First-principles data

near-interfacial (V_O + SH) defect in a-SiO2/a-InGaZnO4 heterostructure model 2, 1.2 Å into the amorphous InGaZnO4 from interface 1
functional: DFT-HSE06
remark: one site in one model; the defect moves or rebonds away from this site; a nearby site is lower; a lower structure may be missing; the passivant doesn't stay bonded at the defect; includes a wider rearrangement of the stack; not checked against measurements
passivation reaction energy (negative if exothermic) exchanging atoms with orthorhombic S8 and H2 molecules (Fermi level at mid-gap of amorphous InGaZnO4): -0.94 eV
energy change on passivation from H2S, evolving 1/2 H2, with the Fermi level at midgap of amorphous InGaZnO4 (exothermic < 0): -0.51 eV

[SnF3(OH)(H2O)2](aq) + HF(aq) = [SnF4(H2O)2](aq) + H2O
functional: ωB97M-V/SMD//B3LYP-D4 with no outer waters
remark: not checked against measurements, and ωB97M-V/SMD's mean absolute error on binding constants is 8.1 log units
decadic logarithm of K_eq at 25 °C: 5.8
ΔG°_rxn(25 °C): -33.2 kJ/mol

(010) YF3 surface, reaction Y* + F* + Ga(NMe2)3(g) → Y(NMe2)* + GaF(NMe2)2(g) at a top Y atom (originally bonded to 8 F), 1.66 nm² cell
functional: RPBE//r2SCAN+rVV10
remark: not checked against measurements
reaction energy for uptake of the ligand: 1.11 eV

a shorted capacitor of tetragonal (P4mm) PbTiO3 (001) between Pt(001) electrodes, 17 cation planes thick, ending in TiO2, fcc Pt strained to fit the film, abrupt single-domain model, with Hf in place of all the outermost cations at its top interface, at the top electrode
functional: r2SCAN+rVV10
remark: this method missed its lab check; includes any change in the interface's bonding
change in the interfacial barrier E_C − E_F on ferroelectric switching (P away from minus toward the electrode): -1.14 eV
Δφ_Bn on switching P from pointing toward the electrode to pointing away from it, scaled to the thick-film limit: -1.09 eV
λ_eff of the electrode/film interface: -0.052 Å

OH-terminated α-cristobalite SiO2(101) bearing 4.9 single Si–OH groups per square nanometer, C atom (in a molecule with no bond to the surface; bonded to 3 H and C; one of 2 alike) of intact adsorbed 3-hexyne, coverage 0.61 per nm²
functional: PBEsol ΔSCF on r2SCAN+rVV10 geometries
remark: its lab check passed, but had no case like this
C 1s core ionization energy (relative to the vacuum level of the surface with no adsorbate, calibrated using one experimental peak): 290.11 eV

CH(ads) on O-precovered Rh(111) with an O areal density of 11.9 × 10^14 cm⁻², 1.01 nm² cell
functional: r2SCAN+rVV10//rev-vdW-DF2
remark: the same calculation in rev-vdW-DF2 missed its lab check on clean surfaces; the slab's lower magnetic state isn't used
E_form using CH4 gas and H2 gas as references: 1.54 eV
coverage-induced change in adsorption energy from the clean surface (positive if weaker): 0.95 eV

6-cation-layer rutile (P42/mnm) SnO2(101) slab in vacuum, at -2% biaxial strain, bare
functional: one-shot HSE06 on r2SCAN+rVV10 orbitals and geometries
remark: not checked against measurements; the k-mesh can miss a band edge
ionisation energy (mean of both faces): 8.51 eV

molybdenum disilicide [#139], substitutional B (B_Mo) in the off-centre configuration
functional: RPBE
remark: not checked against measurements
defect formation energy relative to the lowest-energy B site at the Mo-rich limit where a native defect becomes spontaneous: 7.39 eV
defect formation energy relative to the lowest-energy B site at the Si-rich limit where a native defect becomes spontaneous: 0.02 eV
ΔE_f relative to the most stable B site (midpoint chemical potentials): 3.38 eV

LaMgSi2 [#141], r2SCAN structure
functional: LAK + Boltzmann transport with a constant mean free path
remark: the same calculation in r2SCAN missed its lab check; so anisotropic that a polycrystal's value can lie far from the mean
low-field ordinary Hall constant at 295 K for a field applied along the a direction (positive if hole-like): -2.67 ×10⁻¹⁰ m³/C
weak-field ordinary Hall constant at 295 K for a c-axis field (positive if hole-like): -3.00 ×10⁻¹⁰ m³/C
ordinary ⟨R_H⟩ (295 K, B → 0, orientation average): -2.78 ×10⁻¹⁰ m³/C

amorphous oxide with a metal composition of In:Ga:Zn = 4:2:3, O atom (bonded to 3 In and 1 Zn; 3.40 Å from the defect) at interstitial H (charge -1; as a hydroxyl; nearest metals Zn at 2.4 Å, In at 2.6 Å, In at 2.6 Å, In at 3.0 Å and In at 3.0 Å)
functional: DFT-r2SCAN
remark: not checked against measurements; a learned potential made the glass; it may ionize in a larger cell; metals trap two of the electrons, and in HSE06 such forms are almost never as stable as charge +1; includes a lasting rearrangement of the glass; without the cell's charged background, about 0.2 eV higher per unit of positive charge; with the core hole its sign may differ
O 1s XPS binding energy shift (initial-state approximation) referenced to the mean of all O sites in the defect-free film: 0.01 eV
O 1s BE shift (initial state only, same atom, defective minus pristine): 0.28 eV

wurtzite-phase Zn0.67Mg0.33O(0001) layer between two aluminum (111) contacts held at the same potential, 8 cation planes thick, ordered alloy with zigzag chains of the rarer cation, fcc Al strained to fit the film, single domain, at the interface that the polarization points away from
functional: r2SCAN+rVV10
remark: not checked against measurements; an electrode reconstructed; an interface reacted
distance along the interface normal from the film's last cations to the 1st electrode layer: 2.73 Å
buckling of the first electrode layer: 1.62 Å
Bader charge summed over the near half of the electrode, per interface area: 20.45 e/nm²
average net Bader charge of the outermost O in the film: -1.77 e
z(outermost O) − z(outermost cations) in the film (z pointing outward): 2.87 Å

SrCa2In2Ge [Cmcm], r2SCAN structure, axes a < b < c
functional: HSE06 + Boltzmann transport with a constant mean free path
remark: the same calculation in r2SCAN missed its lab check; so anisotropic that a polycrystal's value can lie far from the mean
low-field ordinary Hall constant at 295 K for a field applied along the a direction (positive if hole-like): 52.2 ×10⁻¹⁰ m³/C
low-field ordinary Hall constant at 295 K for a field applied along the b direction (positive if hole-like): -3.12 ×10⁻¹⁰ m³/C
weak-field ordinary Hall constant at 295 K for a c-axis field (positive if hole-like): -7.09 ×10⁻¹⁰ m³/C
ordinary ⟨R_H⟩ (295 K, B → 0, orientation average): 14.0 ×10⁻¹⁰ m³/C

Si2N2O [Cmc21], B on Si's site next to a vacancy of N, charge -1, spin 1/2, about C1 symmetry, nucleus: N with 3 Si at 1.71 to 1.83 Å, 3.2 Å from the atom with the most spin
functional: DFT-HSE06
remark: this charge is never the stable one
PAW-sphere p spin population of the atom: 0.019 electrons

the reaction MoOCl2* → MoCl2* + O* on Mo(111)
functional: harmonic transition-state theory on RPBE//rev-vdW-DF2
log₁₀ of the forward rate constant k_f (s⁻¹) at 200 °C: 9.6
log₁₀ of the forward rate constant k_f (s⁻¹) at 300 °C: 10.3
log₁₀ of the forward rate constant k_f (s⁻¹) at 400 °C: 10.7
log10 k_b (s⁻¹ per site, unit coverages) at 300 °C: 10.6

am-InGaZnO4, O atom (neighbours Ga at 1.88 Å (which has 4 O), Zn at 1.99 Å (4 O), Zn at 2.11 Å (4 O), In at 2.26 Å (5 O); 1.75 Å from the defect) at an O vacancy (charge +2; the missing O was bonded to 1 In and 2 Zn; nearest metals In at 2.2 Å, Zn at 2.4 Å, Zn at 2.5 Å, Ga at 2.7 Å and Ga at 2.8 Å), 1 eV broadening, energy scale calibrated to ZnO's measured peak
functional: r2SCAN with half a core hole
remark: not checked against measurements; a learned potential made the glass
O K-edge absorption cross section at the 1st of 3 peaks: 1.45 Mb
O K-edge XAS intensity at the top of peak 2 of 3 (as a cross section): 0.70 Mb
peak absorption cross section σ_peak at the oxygen K edge (3rd peak out of 3): 0.57 Mb

(111)-oriented CoSi2 with a bare surface ending in the atomic planes Si, Co, Si, surface Co atom (bonded to 7 Si, and to Si of the adsorbate; 0.5 Å below the adsorbate-free surface's top heavy atom) beside intact adsorbed SiF2, coverage 0.91 per nm²
functional: PBEsol ΔSCF on r2SCAN+rVV10 geometries
remark: its lab check passed, but had no case like this
cobalt 2p3/2 core-electron binding energy shift (ΔCEBE) from the same level in the substrate: 0.02 eV

a-GaZnO (Ga:Zn = 2:1), Ga atom (bonded to 4 O; 3.26 Å from the defect) at an O vacancy (charge +2; the missing O was bonded to 1 Ga and 2 Zn; nearest metals Ga at 1.9 Å, Zn at 2.9 Å, Ga at 2.9 Å, Zn at 3.0 Å and Zn at 3.1 Å)
functional: DFT-r2SCAN
remark: not checked against measurements; a learned potential made the glass; without the cell's charged background, about 0.2 eV higher per unit of positive charge; with the core hole its sign may differ
Ga 1s XPS binding energy shift (initial-state approximation) referenced to the mean of all Ga sites in the defect-free film: 0.54 eV
Ga 1s BE shift (initial state only, same atom, defective minus pristine): -0.15 eV

Si4O5N2 in non-crystalline form, one Ne atom, at one cell's lowest site, centred 2.91 Å from the nearest atom of the undisturbed glass, closest contact Ne to O 2.93 Å, at rest
functional: r2SCAN+rVV10
remark: a learned potential made the glass
atoms-in-molecules (AIM) charge on neon: -0.02 e
largest atomic displacement u_max (glass atoms only): 0.02 Å
strain energy of the glass network: 0.00 eV

a-Al2O3/a-InGa3Zn2O8 interface with a nearby oxygen vacancy, 2.0 Å into the amorphous Al2O3 from interface 1, total charge +2, reaction: H in the O vacancy + H on a nearby anion → the vacancy + H2
functional: DFT-HSE06
remark: one path at one site in one model; not checked against measurements
ΔE‡ (forward): 1.73 eV
backward barrier: 0.55 eV
reaction energy (negative = exothermic): 1.17 eV

m-HfO2(001)/a-SiO2 heterostructure, O vacancy (charge +2; 0.2 Å into the monoclinic HfO2 from the interface; nearest its centre are O at 1.3 Å, Si at 1.5 Å and O at 1.7 Å) in a stack
functional: PBEsol on HSE06 geometries
remark: atoms' shifts narrowly missed their lab check; one small model of the interface; includes a wider rearrangement of the stack; atoms move off their sites; the defect has rebonded away from its first site; not converged with the cell's size
initial-state Si 2p BE with the defect minus that without it, for one atom 3.3 Å from the defect center: 0.77 eV
defect-induced initial-state O 1s binding-energy shift for one atom 3.6 Å from the defect center (lower-valued of 2 site types at that distance): 0.45 eV
defect-induced O 1s BE shift without final-state effects (one atom 3.6 Å from the defect center, higher signed value of the 2 site types there): 0.79 eV
defect-induced initial-state O 1s binding-energy shift for one atom 3.7 Å from the defect center (lower-valued of 2 site types at that distance): 0.31 eV
defect-induced O 1s BE shift without final-state effects (one atom 3.7 Å from the defect center, higher signed value of the 2 site types there): 0.83 eV

gas-phase electron–MoHCl3 collision process yielding the MoHCl2⁺ fragment ion, a neutral Cl atom and 2 free electrons
functional: PBE0-D3(BJ)//ωB97X-D3(BJ)
remark: not checked against measurements
thermodynamic energy threshold E_thr at 0 K: 12.66 eV

Ta [Im-3m], free-standing 0.79 nm diameter [100] nanowire, 9 atoms per repeat
functional: RPBE on rescaled r2SCAN geometries
remark: functionals differ widely on its moments; its moments gain little, and may vanish with more k-points
DOS at E_F: 1.62 states/(eV atom)

SiN:H (Si-rich, amorphous, H content 13 at.%, model Si52N56H16), reaction Si-N + H2 → Si-H + H-N of one molecule with one Si-N bond, at one 1.75 Å bond picked as typical, with the attacked Si bonded to 4 N, and the leaving N to 3 Si at angles of 125° and 127° to the bond
functional: PBE0-D3(BJ) on r2SCAN+rVV10 geometries
remark: the glass is a bond-switching model
calculated band gap E_g at Γ of the pristine host (no molecule present): 3.99 eV
calculated E_g(Γ) of the cell in the reactant complex: 3.99 eV
calculated Γ-point band gap of the product supercell: 4.01 eV

baddeleyite-type hafnia, H substitutional on O (HO), on the 4e site with 3 Hf + 1 O neighbours at a mean 2.19 Å, in the growth that favours it most, with chemical potentials relative to the elements of -0.71 eV for H and -5.59 eV for O
functional: r2SCAN with HSE06 band edges
remark: not checked against measurements
charge-state +1 formation energy (E_F at the VB maximum): -3.65 eV
charge-state -1 formation energy (E_F at the VB maximum): 6.79 eV
defect formation enthalpy with the Fermi energy at midgap: -0.81 eV